First-principles data

Crystal; Space group; System; Theory; Remark; Electron work function [eV]
BiIn₂NiPd (112̄0); P3m1, trigonal; 4.5 Å thick film; HSE03; -; 4.29
Hf5Ru4In; P4/mmm; (110) surface, 9.0 Å film; HSE06 hybrid DFT; -; 4.37
Cu₇Ag₃ (101); P4/mmm, tetragonal; 5.6 Å thick film; vdW-DF2; -; 4.83
AlPd₈Fe₂ (100); C2/m, monoclinic; 13.2 Å thick film; DFT (PBEsol); -; 4.48
CoNbTi₂; -; (110)-oriented film, slab thickness of about 8 Å, surface indexed in the ordered cell; BEEF-vdW; -; 4.27
AlRu₄Ta₂Ti (110); P4/mmm, tetragonal; 10.9 Å thick film; HSE06 hybrid DFT; -; 4.60
Ir3Ni; -; (100) film, about 8 Å thick, with Be for the outermost Ir; DFT (PBEsol); -; 3.90
Zn₃Cu₂Rh₂ (0001); R3̄m, rhombohedral; 12.0 Å thick film; DFT (PBEsol); -; 4.72
Ru₃VSi₂ (110); P4/mmm, tetragonal; 4.1 Å thick film; HSE06 hybrid DFT; doubtful; 4.63
Ni₃Ta₂Ge (101̄0); P6₃/mmc, hexagonal; 8.4 Å thick film; HSE06 hybrid DFT; -; 4.35
TiNbMnRu; F-43m; (110) surface, 8.6 Å film; r2SCAN meta-GGA; doubtful: a missing or small moment may come from starting with too little spin, or none; 4.54
chromium gallium carbide (Cr₂GaC); R3̄m, rhombohedral; (112̄0) facet, 7.1 Å thick film; HSE06 hybrid DFT; doubtful; 4.10
GaIn₂Sr₄ (101̄1); R3̄m, rhombohedral; 9.5 Å thick film; r2SCAN+D4; -; 2.74
ScZrTiAl; P4/nmm; (100) surface, 8.3 Å film; MS1; -; 3.43
Nb₂LaO₆ (110); C2/m, monoclinic; 11.0 Å thick film; r2SCAN meta-GGA; -; 3.20
YNi2Cu4; I4/mmm; (101) surface, 11.3 Å film; mBEEF; -; 4.58
PtSrAs; -; (112̄0)-oriented film, about 11 Å thick, orientation given in the ordered crystal's axes, with calcium in place of the outermost strontium; r2SCAN meta-GGA; -; 4.12
RhZn2Ga; P63/mmc; (0001) surface, 11.9 Å film; GAM; doubtful; 3.99
In₅Ge; -; (010)-oriented film, ~8 Å thick, outermost In replaced by Ga; SG4; -; 4.07
ZnCuBa₄ (110); P4/mmm, tetragonal; 11.3 Å thick film; mBEEF; -; 2.43
Zr₂N (001); I4₁/amd, tetragonal; 11.9 Å thick film; BEEF-vdW; -; 3.44
AuPt₂Sr₆ (112̄0); P3̄1m, trigonal; 11.1 Å thick film; HISS; -; 2.61
ZnCoTi₂ (110); P4/mmm, tetragonal; 4.2 Å thick film; SOGGA; -; 4.15
Cu₂PtCo (100); I4/mmm, tetragonal; 5.5 Å thick film; MS-B86bl; -; 4.60
Cu₂Au₈Mn; -; (110)-oriented film, about 8 Å thick, orientation given in the ordered crystal's axes, with mercury in place of the outermost gold; HSE06 hybrid DFT; -; 4.47
Sn₃Pd₂RuMg₃ (101̄0); P6̄2m, hexagonal; 6.6 Å thick film; r2SCAN+SOC; -; 4.28
In₄Pd₂YLa (010); Amm2, orthorhombic; 11.4 Å thick film; WC; -; 3.54
AlGa₄In (100); C2/m, monoclinic; 10.2 Å thick film; DFT-LDA; -; 4.31
cobalt digermanide (CoGe₂); I4/mcm, tetragonal; (101) facet, 7.5 Å thick film; DFT (PBEsol); -; 4.69
CuPd₂Fe (110); P4/mmm, tetragonal; 3.8 Å thick film; r2SCAN meta-GGA; -; 4.74
Hf3Al2; P42/mnm; (100) surface, 15.0 Å film; r2SCAN meta-GGA; -; 3.81
CaPtAl2; -; (11-20) film, about 9 Å thick (on the ordered crystal's own axes); HSE06 hybrid DFT; -; 3.90